Calculated properties

Within r2SCAN+U, BaMo2O16P4 (P21/c) (remark: the magnetic order is undecided) is found to have a largest atomic magnetic moment of 0.43 μ_B, a J_s of 0.00 T and a ferromagnetic stabilization energy relative to the lowest competing magnetic order of -1 meV per magnetic atom.
Within hybrid DFT (HSE06), InCd2LiTe4 (I-42m) is found to have a theoretical direct band gap of 1.95 eV, a ρ_calc of 5.19 g cm⁻³ and a decomposition energy ΔE_d (compound minus competing phases) of 0 meV/atom.
Within DFT-PBEsol, Mn8AsSe7 (P-6m2) is found to have a largest atomic magnetic moment of 3.58 μ_B, a J_s of 0.00 T, a magnitude of the spin polarisation of the Fermi-level density of states of 0.00 % and a ferromagnetic stabilization energy relative to the lowest competing magnetic order of -147 meV per magnetic atom.
Within SCAN, AuCu5Li6As2OCl2 (P4/mmm) is found to have a ρ_calc of 5.52 g cm⁻³ and a N(E_F) of 0.20 per eV per atom.